Calculated properties

* (100) HfF4 surface, reaction Hf* + 4 F* + 2 THF(g) → Hf vacancy + HfF4(THF)2(g) at a top Hf atom (originally bonded to 6 F), 1.52 nm² cell: RPBE//r²SCAN+rVV10 (remark: not checked against measurements) total reaction energy per atom removed -0.02 eV
* chlorine-passivated α-Al2O3(0001), 5.1 terminal Cl + 5.1 bridging OH per nm², N atom (in C4H13N2Si; bonded to 2 C and Si, and to Al of the surface) of the adsorbed product of the step O-H* + SiH(NMe2)3 → O-SiH(NMe2)2* + HNMe2, coverage 0.73 per nm²: r²SCAN ΔSCF on r²SCAN+rVV10 geometries (remark: not checked against measurements; the product may have lower forms) N 1s XPS chemical shift vs. gas-phase SiH[N(CH3)2]3 (N bonded to 2 C and Si) 2.97 eV, initial-state contribution to ΔEB(N 1s), referenced to the N site with one Si and 2 C neighbors in HSi[N(CH3)2]3(g) 4.06 eV, final-state effect in the N 1s core-level binding energy shift with respect to N coordinated to 2 C and Si in gas-phase 3DMAS -1.09 eV
* vacant N site near the junction of Si4O5N2 with the (001) surface of Si, 1.7 Å into the amorphous Si4O5N2 from interface 1, at a site bonded to 3 Si: DFT (r2SCAN) (remark: one site in one model; the carrier is trapped on other atoms nearby; its rebonding leaves an atom further out short of a bond; not converged with the cell's size; the same calculation in HSE06 missed its lab check) effective correlation energy U_eff at charge state 0 0.22 eV
* aluminum (Al) [Fm-3m], Co_Al-N_i pair, 108-site supercell: DFT (r2SCAN) Co–N interatomic distance (most energetically favourable geometry identified) 4.30 angstrom